DFT results

- LiRuBi2O6 (space group R3): DFT-r2SCAN (remark: not the ground state) computed maximum bandgap in the neighbourhood of the Fermi energy 0.529 eV, computed highest occupied to lowest unoccupied eigenvalue gap 0.529 eV
- (111) fluorite ceric oxide surface, 6.2-Å-thick slab: PBEsol+D3(BJ) electron affinity (EA) 4.4 eV; vs expt.: CeO2 (Fm-3m): electron affinity 4 eV (from conduction band minimum versus vacuum)
- trigonal RhBa6Sb2 (space group P31m, #157), neutral Sb vacancy, simulation box of 27 atoms: DFT-PBEsol DOS within ~0.4 eV of EF 0.944 states/eV per atom
- (010) triclinic Al2In2AsSb3 surface (space group P1, #1), 6.6-Å-thick slab: r2SCAN+SOC (remark: doubtful: it includes the strain energy of another functional's geometry) surface energy γ 0.6 J m-2
- rhombohedral CuAg3F8 (space group R-3m, #166), neutral Cu on the Ag site, simulation box of 24 atoms: PBE0 (remark: doubtful: the result may have an error that comes from the set-up or the analysis) computed maximum bandgap in the neighbourhood of the Fermi energy 2.180 eV
- Y4CS3 (space group I4/mmm), (100) surface, 5.4 Å film: DFT-r2SCAN DOS within ~0.2 eV of EF 0.376 states/eV per atom
- orthorhombic TiMnAgS4 (space group Imma, #74), Pb replacing Ag, 1 out of 4: DFT-PBEsol substitutional energy 0.4 eV
- (001) tetragonal Ta4ZrC5 surface (space group I4/mmm, #139), 11.2-Å-thick slab: optB88-vdW (remark: doubtful: it includes the strain energy of another functional's geometry) surface energy γ 2.0 J m-2
- hexagonal rubidium manganese tribromide (space group P63/mmc, #194): r2SCAN+rVV10 (remark: not the ground state) total magnetic moment per atom 1.0 μB per atom
- α-rubidium azide (space group I4/mcm, #140), K replacing Rb, 1 out of 8: DFT-HSE06 unit cell dimension a 6.349 Å, c-axis lattice parameter 7.558 Å, mean dopant–neighbour distance over the 8 closest atoms 3.061 Å, lattice volume change on a per-atom basis -1.486 %
- orthorhombic Al4Pt7Pd5 (space group Amm2, #38): DFT-PBEsol Pd–neighbour distance averaged over the 12 closest atoms 2.743 Å
- hexagonal Ir3VCa2 (space group P63/mmc, #194), Ti replacing vanadium, 1 out of 6: DFT-PBEsol DOS within ~0.4 eV of EF 0.722 states/eV per atom
- L12 AgPt3, Mg replacing Pt, 1 out of 24: DFT-PBEsol DOS within ~0.4 eV of EF 0.861 states/eV per atom
- orthorhombic Bi3Hf4Sb5 (space group Fmm2, #42): DFT-HSE06 computed energy gap 0.0 eV
- HgZn2S2Te (space group P3m1), P substituting for Te (next to 4 Zn), 1 in 8: r2SCAN+rVV10 substitutional energy 0.5 eV
- (100) monoclinic NbTi2C surface (space group C2/m, #12), 9.9-Å-thick slab: DFT-r2SCAN surface energy γ 2.3 J m-2
- monoclinic Ni2PtFe4Mn (space group Cm, #8): optPBE-vdW total magnetic moment per atom 1.9 μB per atom
- Ag2Au5Pd2, (001) slab, film thickness ~8 Å, plane indexed on the ordered lattice, Zn replacing the outermost Au atoms: rev-vdW-DF2 work function Φ 4.4 eV
- Cs2PdI2Cl4 (space group I4/mmm), (100) surface, 16.1 Å film: TM VBM depth below vacuum 6.3 eV
- monoclinic SnLa4PTe2 (space group P2/m, #10), neutral P on the Te site (site 2 of 2), simulation box of 32 atoms: DFT-HSE06 DOS within ~0.4 eV of EF 0.260 states/eV per atom
- γ′-trinickel aluminide, Li replacing Al, 1 out of 8: DFT-r2SCAN DOS within ~0.4 eV of EF 0.643 states/eV per atom, electron spin polarization in an energy window around EF -50.84 %, net magnetic moment of the simulation cell (spin only) 8.255 μ_B, highest spin magnetic moment among all atomic sites 0.421 μ_B
- (110) tetragonal Fe2MoV surface (space group P4/mmm, #123), 7.7-Å-thick slab: DFT-PBEsol computed energy gap 0.0 eV
- BaMg2 (space group P63/mmc), (10-10) surface, 5.7 Å film: PET-MAD-S 1.6 (machine-learned potential) surface energy γ 0.5 J m-2
- tetragonal Ag5AuTe8 (space group I-4, #82), neutral Ag vacancy (next to 4 Te), 28-atom supercell, referenced to the pure elements: MACE-MPA-0 (machine-learned potential) formation energy E_f 0.0 eV